Calculations on a lone rhodium adatom at an A step on Rh(111) whose edge has zinc in every second site with DFT (PBEsol) (remark: the same calculation in r2SCAN+rVV10 missed its lab check on metal adatoms; the added element's arrangement is assumed) yield an atomic adsorption energy at the ascending step edge, relative to the free atom (negative if bound) of -6.188 eV. Calculations on an isolated Ir adatom at an Sb-alloyed B-type step edge on Ir(111) (Sb in alternate edge sites) with RPBE (remark: the same calculation in r2SCAN+rVV10 missed its lab check on metal adatoms; the adatom is metastable, as it's lower once it enters or rearranges the surface; the added element's arrangement is assumed) yield an atomic adsorption energy at the ascending step edge, relative to the free atom (negative if bound) of -5.325 eV. Calculations on a lone copper adatom at an A step on Cu(111) whose edge has aluminum in every second site with r²SCAN+rVV10 (remark: this method missed its lab check on metal adatoms; the added element's arrangement is assumed) yield an atomic adsorption energy at the ascending step edge, relative to the free atom (negative if bound) of -3.914 eV. With r²SCAN+rVV10, we obtain for an Au monomer at a close-packed step on Mo(110) (remark: this method missed its lab check on metal adatoms; the slab's magnetism may be an artefact) an atomic adsorption energy at the ascending step edge, relative to the free atom (negative if bound) of -4.550 eV.